Computed values

| Formula | Space group | Theory | Result |
|---|---|---|---|
| WMo2Se6 | P-6m2 | r2SCAN+rVV10 | Mo–Se nearest-neighbor distance 2.53 angstrom; W–Se nearest-neighbor distance 2.53 angstrom |
| diamond-cubic Ge | Fd-3m | r2SCAN meta-GGA | distance between nearest germanium atoms 2.46 angstrom |
| SrFe$_{3}$(P$_{2}$O$_{7}$)$_{2}$ | P2$_{1}$/c | r2SCAN+U | P–O nearest-neighbor distance 1.51 angstrom; Fe–O nearest-neighbor distance 2.08 angstrom; Sr–O nearest-neighbor distance 2.58 angstrom |
| CuSCN | P63mc | r2SCAN meta-GGA | C–N nearest-neighbor distance 1.16 angstrom; C–S nearest-neighbor distance 1.66 angstrom; Cu–N nearest-neighbor distance 1.88 angstrom |
| thallium barium molybdenum oxide (Tl$_{2}$BaMo$_{2}$O$_{8}$) | R-3m | r2SCAN meta-GGA | Mo–O nearest-neighbor distance 1.76 angstrom; Ba–O nearest-neighbor distance 2.76 angstrom; Tl–O nearest-neighbor distance 2.81 angstrom |
| defect chalcopyrite HgGa2Se4 | I-4 | r2SCAN+rVV10 | Ga–Se nearest-neighbor distance 2.41 angstrom; Hg–Se nearest-neighbor distance 2.66 angstrom |
| Pb(OH)Br | Pnma | r2SCAN meta-GGA | O–H nearest-neighbor distance 0.97 angstrom; Pb–O nearest-neighbor distance 2.39 angstrom; H–Br nearest-neighbor distance 2.82 angstrom |
| SnSi$_{2}$O$_{6}$ | C2/c | r2SCAN meta-GGA | Si–O nearest-neighbor distance 1.60 angstrom; Sn–O nearest-neighbor distance 1.97 angstrom |
| InTe | P63/mmc | r2SCAN+rVV10 | distance between nearest indium atoms 2.78 angstrom; In–Te nearest-neighbor distance 2.85 angstrom |
| Bi$_{2}$(CO$_{3}$)$_{3}$ | I2$_{1}$3 | r2SCAN meta-GGA | C–O nearest-neighbor distance 1.27 angstrom; Bi–O nearest-neighbor distance 2.43 angstrom |
| BaCu$_{2}$GeS$_{4}$ | P3$_{1}$21 | r2SCAN meta-GGA | Ge–S nearest-neighbor distance 2.24 angstrom; Cu–S nearest-neighbor distance 2.33 angstrom; Ba–S nearest-neighbor distance 3.16 angstrom |
| barium strontium cobalt oxide (BaSr$_{2}$CoO$_{5}$) | I4/mcm | r2SCAN+U | Co–O nearest-neighbor distance 1.79 angstrom; Sr–O nearest-neighbor distance 2.48 angstrom; Ba–O nearest-neighbor distance 2.83 angstrom |
| silver tantalum telluride (Ag$_{3}$TaTe$_{4}$) | P-43m | r2SCAN+rVV10 | Ta–Te nearest-neighbor distance 2.70 angstrom; Ag–Te nearest-neighbor distance 2.73 angstrom |
| LuAlO3 | R-3c | r2SCAN meta-GGA | Al–O nearest-neighbor distance 1.89 angstrom; Lu–O nearest-neighbor distance 2.18 angstrom |
| NpO$_{2}$F$_{2}$ | R-3m | r2SCAN+rVV10 | Np–O nearest-neighbor distance 1.73 angstrom; Np–F nearest-neighbor distance 2.41 angstrom |
| Zn$_{2}$SnSiN$_{4}$ | I-4 | r2SCAN meta-GGA | Si–N nearest-neighbor distance 1.76 angstrom; Zn–N nearest-neighbor distance 2.03 angstrom; Sn–N nearest-neighbor distance 2.05 angstrom |